Bi4 Lu2 O9 (C2/m, monoclinic) by MACE-MPA-0 (machine-learned potential) → lowest optical phonon at the zone centre (negative if imaginary) -27.46 cm⁻¹
Cl3 Sc1 (C2/m, monoclinic), external pressure of 2 GPa by HSE06+D3(BJ) → calculated band gap 4.33 eV
VZn5Ag2 (I4/mmm), on the lattice of VAu5Ag2 by r²SCAN → mean distance to the nearest neighbour 2.776 Å, mean distance from the Zn site to its 12 nearest neighbours 2.887 Å
Fe1 Pt1 Ti1 Zn1 (F4̄3m, cubic) by PBEsol → density of states within about 0.4 eV of the Fermi level 0.386 states/eV per atom, highest zone-centre vibration of the computed cell 314.5 cm⁻¹
Mn3 Zn11 (Immm, orthorhombic), under biaxial strain of -3% in the (001) plane, other dimensions fixed by optPBE-vdW → net magnetic moment 0.53 μB per atom
In3 Mg1 Rh4 (Cmmm, orthorhombic) by PET-OMAD-S (machine-learned potential) → lowest optical phonon at the zone centre (negative if imaginary) 99.89 cm⁻¹
Ta4 W1 (C2/m, monoclinic) by PBEsol → density of states within about 0.2 eV of the Fermi level 1.040 states/eV per atom
NiSiP2 (P-4m2), +0.5% biaxial strain in the (001) plane by r²SCAN → volume 16.7 Å³ per atom
Al3 Ir7 (C2/m, monoclinic), +1% equibiaxial strain in (010) by optB88-vdW → density of states within about 0.2 eV of the Fermi level 0.570 states/eV per atom
Zr5Al3 (I4/mcm) by PBEsol (remark: doubtful: the average over energy may be far from the value at the Fermi level itself, and can even change the other way) → density of states within about 0.4 eV of the Fermi level 1.095 states/eV per atom
Ca3 N3 Si1 (R3̄, rhombohedral) by MACE-MPA-0+D3(BJ) (machine-learned potential) → volume 14.7 Å³ per atom
Ag8 Ni1 (I4/mmm, tetragonal) by PBEsol → elastic constant C33 152.8 GPa, elastic constant C44 61.57 GPa, Poisson's ratio (Hill average) 0.362, longitudinal speed of sound in a polycrystal 4.090 km/s, transverse speed of sound in a polycrystal 1.904 km/s, elastic Debye temperature 253.6 K